Simulation summary

When a 2D sheet of NiSe [P-3m1, trigonal] (1-layer) is calculated with r2SCAN+rVV10, the density of states within about 0.2 eV of the Fermi level is 0.743 states/eV per atom.

We ran PET-OMat-S+D3(BJ) (machine-learned potential) on Bi$_3$Sb$_3$S$_2$Te$_7$ [P1, triclinic] (remark: doubtful) and found that its energy of formation is -0.20 eV/atom.